ReMn5Pt2 (space group #38), -2.4% uniaxial strain along [001], other dimensions held; MACE-MPA-0 (machine-learned potential); strain-induced change in total energy 6.763 meV/atom; uniaxial normal stress (compression negative) -6.948 GPa
CdZnSSe (space group #160), +1% biaxial strain in the (0001) plane; PET-OMat-S (machine-learned potential); strain-induced change in total energy 1.485 meV/atom; average in-plane stress (tensile positive) 0.930 GPa